Calculated properties

| Formula | System | Method | Remark | Smallest bond length d(O–Hf) [Å] | Largest bond length d(O–Hf) [Å] | O–Hf bond length to the adsorbate [Å] |
|---|---|---|---|---|---|---|
| hydroxylated monoclinic HfO2(-111) surface (2.3 terminal OH/nm², 2.3 bridging OH/nm²) | surface O atom (bonded to 3 Hf, and to Hf of the adsorbate; 1.2 Å below the adsorbate-free surface's top heavy atom) beside the adsorbed product of the step O-H* + Hf(OtBu)4 → O-Hf(OtBu)3* + tBuOH, surface concentration Γ = 0.76 nm⁻² | r2SCAN+rVV10 | the product may have lower forms | 2.19 | 2.32 | 2.16 |